Compound, Functional, q at E_F = E_VBM + E_g/2 [e]
W on Se's site in free-standing monolayer 2H-MoSe2, rev-vdW-DF2, 0.00